Calculated properties

Formula, Theory, Remark, Result
vapor-phase conversion of Mo(CO)5 into MoH(GeH3)(CO)5 via GeH4 oxidative addition, r2SCAN-D4 on a saddle from the learned potential OrbMol-v2, not checked against measurements; DFT didn't confirm this saddle, electronic energy of the transition structure in step 2 of the 2-step singlet mechanism referenced to the isolated reactants 190.6 kJ/mol
"RuOF4 + SiH2Cl2 → Ru(SiH2ClO)ClF4 (addition, gas phase)", PBE0-D3(BJ) on a saddle from the learned potential OrbMol-v2, not checked against measurements; DFT didn't confirm this saddle, "relative electronic energy of the TS, triplet path, referenced to infinitely separated reactants 122.2 kJ/mol"